crystal  symmetry  system  method  result
Sn4Ru3Sb3  Im-3m  (110) facet  r2SCAN  surface formation energy 1.13 J/m2
Al2SiCN2  Cmc21  -  r2SCAN  density ρ 3.24 g/cc; decomposition energy ΔE_d (compound minus competing phases) 82 meV per atom; E_coh per atom 5.95 eV per atom
Sc5LuTl2Te10  C2/m  -  r2SCAN  lattice thermal conductivity along the a axis at 300 K from the Boltzmann transport equation with r2SCAN 0.26 W/(m·K); component of the lattice thermal conductivity tensor along b at 300 K (DFT-r2SCAN, BTE) 0.63 W/(m·K); κ_ph ∥ c (300 K, BTE, r2SCAN) 0.30 W/(m·K); phonon mean-free-path at a normalised accumulated thermal conductivity of 0.5 at 300 K (Peierls–Boltzmann equation, r²SCAN) 2.2 nm; average lattice thermal conductivity κ_L at 300 K without isotope scattering (Boltzmann transport equation, r2SCAN) 0.41 W/(m·K); proportion of heat-carrying phonon scattering due to four-phonon interactions in an r2SCAN BTE calculation at 300 K 19.7 %
Re2PrSiC  Cmcm  -  r2SCAN, with independent particles  film k at 365 nm 2.41; thin-film refractive index (n) at λ = 365 nm 2.72
Mo3Ag2Te6  P-31m  -  r2SCAN+rVV10  E_f -0.11 eV per atom
Zn3Fe  P63/mmc  -  r2SCAN  E_f 0.03 eV per atom
CaNb2O4  Pbcm  -  r2SCAN+rVV10  bulk modulus 164 GPa
YSiHBrF3  P2/m  -  r2SCAN  G 9 GPa; E 23 GPa
MgSc3B4N2  R-3m  -  r2SCAN  net spin moment 0.00 Bohr magnetons per atom
Ba3TeO6 (barium orthotellurate)  I4/m  -  an optimally tuned hybrid (PBE-based)  tuned amount of Fock exchange in the short range 24.8 %; position variance ⟨r²⟩ − ⟨r⟩² of the tuning Wannier function 1.67 Å²
BiSr8Sb3Se2  C2  -  r2SCAN+rVV10  atomic volume 33.8 Å³/atom
PbZnCs2  P63/mmc  -  HSE06  net spin moment 0.00 Bohr magnetons per atom